Computed values

Within r2SCAN+rVV10, Ru4Si3 (001) on a B6As (01-12) substrate (remark: this method failed a lab check: work of separation) is found to have a W_sep of 2.94 J/m². P-62m TaN(10-10) on P4/mbm Hf3Ge2(100) was studied in r2SCAN+rVV10, where its W_sep equals 3.81 J/m², its minimum interfacial distance equals 2.08 Å and its work function of TaN minus that of Hf3Ge2 equals 1.23 eV.